First-principles data

Q: What does r2SCAN+rVV10 give for Hg3Se2Br2 (C2/m)?
A: The electron effective mass me* at 2° from a is 0.21 m_e, the effective mass of electrons along the crystallographic b axis is 0.29 m_e and the effective electron mass at 2° to the ab-plane normal is 0.32 m_e.

Task: estimate the r2SCAN+U result for NaBaFeCmO6 (F-43m).
Answer: cell volume per atom 13.4 Å3/atom

Q: What does r2SCAN shifted to the HSE06 gap give for Cs4CdZnSn2 (C2/m)?
A: The refractive index along the b axis at 589 nm is 2.78, the n at 589 nm along the indicatrix axis 10° from the crystallographic c axis is 3.80 and the refractive index for 589 nm light polarised at an angle of 11° to the a-axis is 3.56.

Q: What does DFT (r2SCAN) give for the yttrium tantalum oxide Y5Ta2O12 (C2/m)?
A: The number of electrons in occupied 4d states per Y atom is 1.1, the occupied Y 4d band center relative to the Fermi level is -5.49 eV, the number of electrons in occupied 5d states per Ta atom is 2.5, the occupied Ta 5d band center relative to the Fermi level is -6.57 eV, the number of electrons in occupied 2p states per O atom is 4.9 and the occupied O 2p band center relative to the Fermi level is -5.27 eV.

Task: estimate the DFT (r2SCAN) result for the silver palladium oxide AgPdO2 (Pmna).
Answer: density of states effective mass for electrons 4.4 m_e, 300 K effective density of conduction-band states NC 2.3e+20 per cm³, E(next same-spin CB) − E(lowest CB) 0.00 eV, hole effective mass 1.4 m_e, density-of-states mass md* for holes 4.0 m_e and effective density of states in the valence band at 300 K 2e+20 per cm³

Q: What does r2SCAN+rVV10 give for CsKBr2F2 (I4mm)?
A: The theoretical energy gap is 2.52 eV.

Task: estimate the r2SCAN+rVV10 result for the cesium neodymium promethium sulfide Cs3NdPm2S6 (C2/m).
Answer: nearest-neighbour Pm–S distance 2.85 Å, nearest-neighbour Nd–S distance 2.86 Å and nearest-neighbour Cs–S distance 3.48 Å

Task: estimate the r2SCAN+rVV10 shifted to the HSE06 gap result for TlBiS2 (thallium bismuth sulfide) (R-3m).
Answer: theoretical excess of the optical onset over the energy gap 0.34 eV, direct absorption onset at α = 10 μm⁻¹ 2.06 eV, direct optical absorption coefficient α at λ = 589 nm 11 per μm and ideal solar cell efficiency for a 0.5 μm thick absorber with direct absorption only 21.4 %

Q: What does r2SCAN+rVV10 give for the barium arsenide Ba2As3 (P21/c)?
A: The E_above_hull is 7 meV/atom, the E_coh is 3.87 eV atom⁻¹ and the crystal density is 5.39 g/cm^3.

Q: What does DFT (r2SCAN) give for the Y-Rh-Zn compound YRhZn11 (C2/m) (remark: metallic, and in good metals electrons carry most of the heat)?
A: The bulk/shear modulus ratio is 2.08, the longitudinal speed of sound is 4.68 km/s, the speed of sound (transverse waves) is 2.53 km/s, the Debye velocity is 2.83 km/s, the Debye characteristic temperature is 340 K and the minimum lattice thermal conductivity is 0.89 W m-1 K-1.

Q: What does DFT (r2SCAN) give for the Mn-Pt-Al compound Mn3Pt12Al (P4/mmm)?
A: The unsigned on-site spin magnetic moment (Mn, w/ SOC) is 4.05 μB and the total spin magnetization with SOC is 13.32 μB per formula unit.

Task: estimate the hybrid DFT (HSE06) result for NaFeAs2O7 (C2).
Answer: theoretical Eg^dir 4.23 eV

Q: What does DFT (r2SCAN) give for the Co-Ni-Pt compound Co5NiPt4 (Pmmm)?
A: The elastic stiffness constant C11 is 451 GPa, the elastic stiffness constant C12 is 164 GPa, the elastic stiffness constant C13 is 80.1 GPa, the elastic stiffness constant C22 is 323 GPa, the elastic stiffness constant C23 is 174 GPa and the elastic stiffness constant C33 is 425 GPa.

Q: What does DFT (r2SCAN) give for the Ti-V-W compound Ti2VW (F-43m)?
A: The absorptive part of the interband relative permittivity at 0.5 eV is 32, the absorptive part of the interband relative permittivity at 0.75 eV is 18, the absorptive part of the interband relative permittivity at 1 eV is 36, the absorptive part of the interband relative permittivity at 1.25 eV is 31, the absorptive part of the interband relative permittivity at 1.5 eV is 26 and the absorptive part of the interband relative permittivity at 2 eV is 18.

Q: What does DFT (r2SCAN) give for Na5Ca2Al(PO4)4 (Cc)?
A: The density of states effective mass for electrons is 0.52 m_e, the 300 K effective density of conduction-band states NC is 9.4e+18 per cm³, the CB1–CB2 separation is 1.56 eV, the hole effective mass is 8.0 m_e, the density-of-states mass md* for holes is 5.8 m_e and the effective density of states in the valence band at 300 K is 3.5e+20 per cm³.

Task: estimate the DFT (r2SCAN) result for the palladium platinum silicide Pd5Pt4Si4 (I4/m).
Answer: maximum ρλ over the transport axes 28.1 ×10⁻¹⁶ Ω m²